Computed values

A Si–vacancy defect pair (SiGa–VIn) in CuAu-I ordered GaInAs$_2$ [P$\bar{4}$m2] (ordered alloy) was studied in HSE06 (remark: Si_Ga–v_In(-1) can rearrange into a lower defect; Si_Ga–v_In can rearrange into a lower defect; v_In can rearrange into a lower defect), where its pair binding energy (positive if bound) for Fermi level in the middle of the gap equals 0.52 eV. A disordered solid solution of Au$_{1-x}$Ag$_x$ (x = 0.746) [Fm$\bar{3}$m] was studied in r2SCAN, where its mean atomic volume equals 17.3 Å^3/atom. A random alloy of Pt0.762Mo0.238S2 [P-3m1] was studied in r²SCAN+rVV10, where its site-averaged size of the atomic-sphere spin moment on molybdenum equals 0.51 μ_B. Within r2SCAN, the (110) facet of Cu$_4$NiSc$_5$ [P4/mmm] (Cu4NiSc5 termination above Cu4NiSc5) is found to have a work function φ of 3.55 eV.